First-principles data

NiCoRu (space group C2/m, #12) by MACE-MPA-0 (machine-learned potential) => volume 12.0 Å³/atom
2H-AlN by PBEsol => density 3.256 g/cm³, mean distance to the nearest neighbour 1.891 Å, lattice constant a 3.113 Å, lattice constant c 4.982 Å, mean distance from the Al site to its 4 nearest neighbours 1.894 Å; vs measured: density 3.255 g/cm³ (ceramic, 98-99.8% purity), a = 3.114, c = 4.986 Å (2H)
Na3Cl2I (space group P-3m1, #164), biaxially strained by +2.4% in the (0001) plane by PBE (remark: without LO-TO splitting) => highest zone-center phonon frequency 200 cm-1
Ni3Pt (space group Pmmm, #47), +2.4% axial strain in the [010] direction by MS2 (remark: doubtful: the cells may be in different spin or electronic states, so their differences needn't come from the stated change) => density of states within about 0.2 eV of the Fermi level 0.897 states/eV per atom, mean Fermi velocity 3.358 10⁵ m/s, spin polarisation near the Fermi level -63.50 %, largest spin moment on one atom 0.835 μB